Calculated properties

Q: What does r2SCAN+D3(BJ) give for a sheet of PtSnV2Se8 in C2/m (1 layer)?
A: The workfunction is 5.77 eV.

Task: estimate the r2SCAN+rVV10 result for molybdenum on the vanadium site in orthorhombic Rb$_2$CuVS$_4$ in No. 70 (1 in every 4 substituted).
Answer: total spin magnetic moment of the cell 1 μ_B and largest local spin magnetic moment μ$_{spin}$ 0.612 μ_B

Q: What does r2SCAN meta-GGA give for Fe substituting for Mn in V2MoMn in P4/mmm (1 in 8)?
A: The a-axis length is 4.185 Å, the c is 2.973 Å, the ⟨d⟩ from the doped site to its 8 NNs is 2.574 Å and the relative change in volume per atom is -0.076 %.

Task: estimate the HSE06 hybrid DFT result for tetragonal Ti$_3$WCo$_2$ in No. 123 (remark: doubtful: it includes the strain energy of another functional's geometry).
Answer: ΔH$_f$ -0.05 eV atom⁻¹

Task: estimate the HSE12s result for rhenium on the silicon site in CsCl-type RuSi in No. 221 (1 in every 16 substituted).
Answer: electronic DOS in a window of about ±0.4 eV centered on the Fermi energy 0.121 states/eV per atom, spin polarization P close to the Fermi level 0.92 %, total spin magnetic moment of the cell 2.643 μ_B and largest local spin magnetic moment μ$_{spin}$ 1.772 μ_B

Task: estimate the r2SCAN+SOC result for La3Co2In4 in P3.
Answer: electronic DOS in a window of about ±0.4 eV centered on the Fermi energy 0.803 states/eV per atom

Task: estimate the MACE-MPA-0 (machine-learned potential) result for an orthorhombic Ba$_2$CuO$_3$(100) slab in No. 71 (9.4 Å thick film).
Answer: surface energy per unit area 1.11 J m-2

Task: estimate the r2SCAN+D4 result for an InGaAl3P5(100) slab in #44 (t_film = 7.8 Å).
Answer: valence band maximum below the vacuum level 5.70 eV

Task: estimate the DFT (PBEsol) result for rhombohedral Sc$_2$SeS in No. 160.
Answer: V/N 18.3 Å^3/atom

Q: What does r2SCAN meta-GGA give for neutral vanadium on the molybdenum site (site 1 of 3) in monoclinic VMo$_3$Ge$_5$Si$_3$ in No. 6 (simulation box of 24 atoms)?
A: The average nearest-neighbor outward relaxation at the defect site is -0.024 Å and the maximum host-atom displacement is 0.041 Å.

Q: What does r2SCAN meta-GGA give for the (001) surface of WIr2Al8 in Immm (11.0 Å film)?
A: The surface energy per unit area is 1.96 J m-2.

Q: What does HSEsol give for a hexagonal Ag$_5$Al(10-10) slab in No. 189 (17.1 Å thick film)?
A: The workfunction is 4.06 eV.